DFT results

Task: estimate the DFT-r2SCAN result for tetragonal Ga2Fe2LaB (P4/mmm).
Answer: NN Fe–B separation 2.04 Å, NN Fe–Ga separation 2.52 Å and NN La–B separation 2.85 Å

Q: What does r²SCAN+rVV10 give for monoclinic C11H17CoNO7S2 (C2/c)?
A: The splitting between the top valence band and the next same-spin band is 0.00 eV and the absolute energy difference between the majority- and minority-spin VBMs is 0.54 eV.

Q: What does DFT-HSE06 give for K2LaPaSe4 (P2/m)?
A: The calculated bandgap energy is 0.00 eV.

Task: estimate the DFT-r2SCAN result for TaNbMoFe (F-43m).
Answer: shear modulus μ 93.9 GPa, tensile modulus 244 GPa, Poisson's ratio ν 0.30, density ρ 11.4 g cm⁻³, B 203 GPa and A^U 0.24

Q: What does DFT-r2SCAN give for monoclinic Pd2Sr6O (P21/c)?
A: The Fermi-level DOS projected onto Sr 4d orbitals (per eV per Sr atom) is 0.33, the Fermi-level DOS projected onto Pd 4d orbitals (per eV per Pd atom) is 0.050 and the Fermi-level DOS projected onto O 2p orbitals (per eV per O atom) is 0.045.

Q: What does r²SCAN+U+rVV10 give for RbKCo2Br8 (P1)?
A: The electron effective mass is 28.00 m_e.

Task: estimate the DFT-r2SCAN result for Pd14AgGe (Amm2).
Answer: Fermi-level DOS projected onto Pd 4d orbitals (per eV per Pd atom) 1.22, Fermi-level DOS projected onto Ag 4d orbitals (per eV per Ag atom) 0.083, Fermi-level DOS projected onto Ge 4s orbitals (per eV per Ge atom) 0.11 and Fermi-level DOS projected onto Ge 4p orbitals (per eV per Ge atom) 0.26

Task: estimate the DFT-r2SCAN result for Nb12Zn3Sn (Pmmm).
Answer: average atomic basin volume of niobium from Bader analysis 17.4 Å³, average atomic basin volume of zinc from Bader analysis 16.2 Å³ and average atomic basin volume of tin from Bader analysis 21.9 Å³

Task: estimate the DFT-r2SCAN result for monoclinic WZn2AgO6 (P21/c).
Answer: Vzz at the Ag nucleus 4.85 ×10²¹ V/m², EFG asymmetry parameter η at the Ag site 0.77, Vzz at the Zn nucleus 4.49 ×10²¹ V/m², EFG asymmetry parameter η at the Zn site 0.98, Zn quadrupolar coupling magnitude 13.2 MHz and maximum zinc nuclear quadrupole resonance (NQR) frequency 3.52 MHz

Q: What does DFT-r2SCAN give for rhombohedral Hf3CaNa2O8 (R3m)?
A: The electron effective mass is 1.20 m_e.

Task: estimate the r²SCAN+rVV10 result for tetragonal ZnMgBa2Sb4 (I-4m2).
Answer: 5p orbital population per Ba atom (occupied states) 6.0, Ba 5p-band center vs. EF (occupied states) -13.67 eV, 3d orbital population per Zn atom (occupied states) 10, Zn 3d-band center vs. EF (occupied states) -7.67 eV, 5s orbital population per Sb atom (occupied states) 1.8 and Sb 5s-band center vs. EF (occupied states) -9.04 eV

Task: estimate the DFT-r2SCAN result for monoclinic PtHf2As (P21/m).
Answer: unscreened plasma energy of the conduction electrons 3.28 eV, minimum Drude plasma frequency over polarization directions 2.38 eV, first (lowest) plasmon energy 17.60 eV, solar absorptance of an opaque sample 51 %, fraction of daylight transmitted by a 10-nm-thick film 31 % and width of the hyperbolic frequency range 0.00 eV

Q: What does r²SCAN+rVV10 give for monoclinic NpTl2NaCl8 (P2/m)?
A: The volume per atom is 30.6 Å³/atom.

Q: What does DFT-r2SCAN give for monoclinic PtY6As2S3 (C2/m)?
A: The 11 component of the elastic stiffness tensor in Voigt notation is 167 GPa, the 12 component of the elastic stiffness tensor in Voigt notation is 36.9 GPa, the 13 component of the elastic stiffness tensor in Voigt notation is 39.1 GPa, the 22 component of the elastic stiffness tensor in Voigt notation is 151 GPa, the 23 component of the elastic stiffness tensor in Voigt notation is 70.5 GPa and the 33 component of the elastic stiffness tensor in Voigt notation is 146 GPa.

Task: estimate the r²SCAN+rVV10 result for triclinic C7H9NO2 (P-1).
Answer: calculated bandgap energy 3.89 eV

Q: What does DFT-r2SCAN give for orthorhombic IrPd2O6 (Pnnm)?
A: The product of resistivity and electron mean free path along the least favourable axis is 74.3 ×10⁻¹⁶ Ω m² and the transport spin polarization Pt is -97 %.